Crystal	System	Functional	Remark	Arrhenius activation energy for desorption of the gaseous product at 250 °C [eV]	log10(ν_des / s⁻¹) of the gaseous product at 250 °C	log10 of the rate coefficient for desorption of the gaseous product in s⁻¹ at 250 °C
amorphous HfO2 with a surface F density of 6.7 nm⁻²	reaction F* + MoOCl4 → Cl* + MoOFCl3, A = 1.19 nm², P = 10 Pa	transition-state theory on r2SCAN+rVV10	not checked against measurements; one patch of a glass that a learned potential made; the slab has a lower form; with estimated vibrations	1.52	18.4	3.8